Within r2SCAN, IrPt2Sn4 (R-3m, No. 166) is found to have a spectral position of the reflectivity minimum of 580 nm and a reflectance at the dip of 47 %. Within HSE06, Mg(SH)Cl (P63mc, No. 186) is found to have a computed bandgap of 4.82 eV. CaCu2Ga5 (Immm, No. 71) was studied in r2SCAN, where its bulk modulus B equals 78 GPa. Within r2SCAN+rVV10, C9H6O3W (P21/m, No. 11) is found to have a cohesive energy per atom with spin-orbit coupling (SOC) of 5.50 eV/atom. Experimentally, LiAlMo2O8 (P-1) has a density of 3.9 g/cm³ (single crystal). Within r2SCAN, LiAlMo2O8 (lithium aluminum molybdate) (P-1, No. 2) is found to have a modulus of elasticity in shear of 39.4 GPa, a Young's modulus E of 99.8 GPa, a Poisson coefficient of 0.27, a crystallographic density Dx of 3.92 g/cm³, a modulus of hydrostatic compression of 60.3 GPa and a universal anisotropy factor AU of 1.5. Cs3RhCl7 (P4/mbm, No. 127) was studied in r2SCAN+rVV10, where its distance to the convex hull equals 32 meV per atom, its atomisation energy per atom equals 3.25 eV/atom and its crystallographic density Dx equals 3.64 g/cm³. Within r2SCAN, ScFe6Ge4 (R-3m) is found to have a bulk modulus B of 140 GPa. Within r2SCAN, LaRu2Sn2 (I4/mmm, No. 139) is found to have a bulk modulus B of 110 GPa.